Calculated properties

PBE+D3(BJ) gives SrAg<sub>2</sub>Si<sub>2</sub> in I4/mmm (remark: doubtful: it includes the strain energy of another functional's geometry) a formation energy of -0.3 eV atom⁻¹.
DFT-PBE predicts that bismuth niobate (BiNbO<sub>4</sub>) in Cmmm has a formation energy of -1.9 eV atom⁻¹.
DFT (LDA) gives NaCuCl<sub>2</sub> in P4/mmm a formation energy of -1.2 eV atom⁻¹.
SCAN predicts that rock salt vanadium mononitride has a formation energy of -1.1 eV atom⁻¹. Experimentally, VN (Fm-3m) has a formation enthalpy of -217.2 kJ/mol (298 K).
SevenNet-l3i5 (machine-learned potential) predicts that Y<sub>2</sub>LuScO<sub>6</sub> in P3m1 (P3m1 order with 30% unlike pairs) has a formation energy of -3.5 eV atom⁻¹.
DFT-PBEsol gives RbLiBi2O6 in R3 a formation energy of -1.1 eV atom⁻¹.
DFT-PBEsol gives BaCaF2Cl2 in R-3m (remark: doubtful: it includes the strain energy of another functional's geometry) a formation energy of -2.9 eV atom⁻¹.
DFT-PBEsol predicts that CaTi<sub>4</sub>O<sub>8</sub> in R-3m has a formation energy of -3.1 eV atom⁻¹.